Simulation summary

Formula, Space group, Functional, Result
rhombohedral NaTaF6, R-3, r2SCAN+rVV10, ρ_calc 4.60 g/cm^3; energy of cohesion 5.33 eV atom⁻¹
rhombohedral PbTi(BO3)2, R-3, hybrid DFT (HSE06), theoretical band gap 3.93 eV